α-cristobalite SiO2(101) with 4.9 F per nm², ligand transfer F* + HCOOH → HCOO* + HF, which hands HCOO to a top Si atom (originally bonded to 3 O and 1 F), 1.63 nm² cell | r2SCAN+rVV10 | zero-point energy correction to the activation barrier, relative to the adsorbed state -0.05 eV | ΔZPE of the transition state relative to the separated reactants -0.02 eV | ZPE contribution to the adsorption energy of the unreacted adsorbed state 0.04 eV | ZPVE correction to ΔE_rxn (separated products relative to separated reactants) -0.08 eV
amorphous HfO2 with 6.7 F atoms/nm², N atom (bonded to 2 C and Hf, and to Hf of the surface; one of 2 alike) of intact adsorbed HfCp(NMe2)3, surface concentration Γ = 0.84 nm⁻² | r2SCAN+rVV10 (remark: one small patch, and a learned potential made the glass; the surface is metastable, as it has a lower form) | d(N–C) 1.47 Å | d(N–Hf) 2.14 Å | N–Hf bond length to the surface 2.51 Å | height z (z = 0 at the top heavy atom of the adsorbate-free surface) -1.2 Å
reaction CH3* → CH2* + H* on Al-terminated Al3Ti(110) precovered with 8.6 CH3 per nm², in-plane cell area 1.4 nm² | r2SCAN+rVV10//rev-vdW-DF2 (remark: the same calculation in rev-vdW-DF2 missed its lab check on clean surfaces' barriers; the layer has a lower arrangement that the search missed; the surface itself rearranges; the layer rearranges into a lower form than its reference; the layer is metastable; only an estimate, as no saddle converged) | transition-state energy relative to that on the clean surface, both referenced to the gas phase 1.02 eV
initially bare Mo(110), then modified (added F: 4.8 per nm²), recoil ejection of Mo from the surface, kick along the outward normal to the Mo atom, which has 10 Mo-Mo and 2 Mo-F bonds to the surface and lies 1.37 Å below the highest atom, 0.84 nm² cell at 0 K | r2SCAN molecular dynamics (remark: this method missed its lab check on differences between elements' cohesive energies; it probably has to squeeze past another atom) | threshold recoil energy 8.76 eV | ratio of the recoil energy threshold to the removal energy with atoms held fixed 1.24